Calculated properties

Crystal	Space group	Case	Method	Remark	Result
a-In-Zn-O (cation ratio In:Zn = 1:3)	-	O atom (of those within 4 Å) whose 1s level changes most at an O vacancy (charge 0)	r2SCAN meta-GGA	such values missed their lab check; a learned potential made the glass; most sites may ionize in a larger cell; some sites aren't minima in HSE06; some sites include a lasting rearrangement of the glass	size of the quadrupole coupling C_Q of ¹⁷O (mean over the 3 sites where it's bonded to 4 Zn) 2.31 MHz
CaNiGa₂	Cmcm, no. 63	r2SCAN structure, axes a < c < b	HSE06 hybrid DFT	-	areal ballistic conductance for transport normal to the (111) plane 0.612 ×10¹⁵ S/m²
BI₃ on B/Mo(110) at an B precoverage of 23.2 atoms/nm²	-	1.12 nm² cell	RPBE//rev-vdW-DF2	the same calculation in rev-vdW-DF2 missed its lab check on clean surfaces; an adsorbed state may be short-lived	binding energy to the surface (negative if bound) -0.19 eV
fluorinated monoclinic ZrO2(-111), with 18.0 F per nm²	-	band of the Zr-F stretch of F bonded to Zr (6 modes per cell), 1.3 nm² cell	GGA-PBEsol	-	bond length averaged over the stretching bonds 1.888 Å
Mg substituting for Al at the Σ5 (310)[001] symmetric tilt grain boundary in RuAl with the CsCl structure	-	substituting for Al 3.2 Å from the boundary plane, one solute atom per 0.84 nm²	r2SCAN meta-GGA	not checked against measurements	energy of the segregated solute minus that of the solute on a substitutional site in bulk RuAl -0.25 eV
underdense amorphous InGaZnO₄ of density 4.75 g/cm³	-	Ga atom (neighbours O at 1.79, 1.83 and 1.85 Å; nearest metal Ga at 2.90 Å; 1.86 Å from the defect) at an O vacancy (charge +1; the missing O was bonded to 2 Ga and 1 Zn; nearest metals Ga at 1.7 Å, Ga at 1.9 Å, Zn at 2.3 Å, Ga at 3.6 Å and In at 3.8 Å)	r2SCAN meta-GGA	a learned potential made the glass; this form is never the stable one in HSE06	spin-up minus spin-down s-electron count in the atomic PAW sphere 0.034 electrons; α minus β p-electron population in the atom's PAW sphere 0.054 electrons; d-projected spin population within the atomic PAW sphere 0.014 electrons
an interstitial H2 molecule in amorphous In-Ga-Zn oxide (In:Ga:Zn = 5:1:3)	-	mean over sites beside voids	DD-PBE0	a learned potential made the glass; not checked against measurements	minimum activation energy for one-step splitting of H₂ into one metal-bonded H and one OH group at charge 0 0.44 eV; lowest single-hop migration barrier of H₂ in charge state 0 1.21 eV
perovskite-phase SrZrO₃	-	(001) film at +3% biaxial strain, space group Pnma, pseudocubic axes a ≤ b, single domain at 0 K and fixed strain	GGA-PBEsol	not checked against measurements	secant permittivity along the film normal between ±1 MV/cm 33.5; induced out-of-plane polarisation at a field of 1 MV/cm 2.88 μC/cm²; out-of-plane W_st at 1 MV/cm 1.44 J/cm³